DFT results

Ti<sub>8</sub>CuC<sub>4</sub> (#12) / r²SCAN / ⟨q<sub>Bader</sub>⟩(Ti): 1.28 e / ⟨q<sub>Bader</sub>⟩(Cu): -1.32 e / ⟨q<sub>Bader</sub>⟩(C): -2.23 e
Sr<sub>3</sub>Fe<sub>2</sub>RuO<sub>9</sub> (#164) / r2SCAN+U / ⟨q<sub>Bader</sub>⟩(Sr): 1.64 e / ⟨q<sub>Bader</sub>⟩(Fe): 1.96 e / ⟨q<sub>Bader</sub>⟩(Ru): 2.12 e / ⟨q<sub>Bader</sub>⟩(O): -1.22 e
NiPt<sub>4</sub>Al (#65) / r²SCAN / ⟨q<sub>Bader</sub>⟩(Ni): 0.34 e / ⟨q<sub>Bader</sub>⟩(Pt): -0.65 e / ⟨q<sub>Bader</sub>⟩(Al): 2.25 e
YNiAl (#57) / r²SCAN / ⟨q<sub>Bader</sub>⟩(Y): 1.52 e / ⟨q<sub>Bader</sub>⟩(Ni): -2.17 e / ⟨q<sub>Bader</sub>⟩(Al): 0.65 e